{"formula": "tetragonal Mo1 Ni1 Ti2", "sg": "P4/mmm", "xc": "SevenNet-l3i5 (machine-learned potential)", "atomic volume [Å³ per atom]": 15}